First-principles data

Crystal	System	Functional	Remark	Segregation energy from a substitutional site in bulk TiN (negative if bound) (most stable site) [eV]
substitutional O at the N site of the Σ5 (310)[001] CSL symmetric tilt boundary in rock-salt TiN	one solute atom per 0.57 nm²	r2SCAN	not checked against measurements	-0.63